At the HSE level, CsGeSb [P63mc] shows a theoretical bandgap of 0.42 eV.
At the WC level, Cd3STe2 [Imm2] (biaxially strained by -1% in the (001) plane) shows an electron band mass of 0.07 m_e.
According to HSE06@PBE, KAuCl4 [P21/c] (under uniaxial strain of +0.8% in the [010] direction) has a theoretical bandgap of 2.77 eV.
At the GGA-PBEsol level, bixbyite In2O3 (biaxially strained by +1.5% in the (111) plane) shows a strain energy per atom of 4.143 meV atom⁻¹ and a direction-averaged in-plane stress σip (positive for tension) of 3.477 GPa.
At the rev-vdW-DF2 level, HfZr2S2Se4 [P3m1] shows a cell volume per atom of 24.1 Å³/atom.
According to r2SCAN+rVV10, Ta4Mo2C3 [P3m1] (on the lattice of Ta4Cr2C3) (remark: doubtful: the average over energy may be far from the value at the Fermi level itself, and can even change the other way) has an electronic density of states near the Fermi level (within about 0.2 eV) of 0.300 states/eV per atom.
According to HSE, TiCuFeAl [F-43m] has a C44 of 123.5 GPa, a Hill-averaged Poisson ratio of 0.328, a longitudinal acoustic velocity (polycrystalline average) of 6.373 km s⁻¹, a transverse acoustic velocity vT in polycrystalline form of 3.223 km s⁻¹ and an elastic Debye temperature θD of 460.8 K.
At the r²SCAN level, LaHf5N4 [C2/m] shows a cell volume per atom of 15.2 Å³/atom.
According to HSE, L12 TiPt3 (under uniaxial strain of -1% in the [110] direction) (remark: doubtful) has an electronic density of states near the Fermi level (within about 0.2 eV) of 0.220 states/eV per atom and an average electron speed at the Fermi level of 3.533 10⁵ m/s.
At the GGA-PBEsol level, K2InYI6 [R3] shows a cell volume per atom of 44.9 Å³/atom.
According to HSE, CoPSe [P21/c] (biaxially strained by +2.4% in the (100) plane) (remark: doubtful: two programs disagree under PBEsol) has a strain energy per atom of 17.75 meV atom⁻¹.
At the GGA-PBEsol level, Li2YAsO4 [P2/m] shows a harmonic mean of the directional hole effective masses of 0.681 m_e and a median photon energy of the optical transitions of 6.127 eV.
According to PET-OMAD-S (machine-learned potential), Sb2InSn [P4/mmm] has a bulk modulus B of 54 GPa.
At the PET-OMat-S (machine-learned potential) level, InMgSb [R3m] (biaxially strained by -2.4% in the (0001) plane) shows a strain energy per atom of 4.764 meV atom⁻¹ and a direction-averaged in-plane stress σip (positive for tension) of -1.120 GPa.
According to GGA-PBEsol, Cd4HgSe5 [I-4] has a formation energy from the elements of -0.49 eV atom⁻¹.
At the HSE level, Mn3Sn2 [Pnma] (shear strain of +3.6% between the [100] and [010] directions) (remark: doubtful) shows a strain energy per atom of 3.069 meV atom⁻¹ and a τ_shear of 1.343 GPa.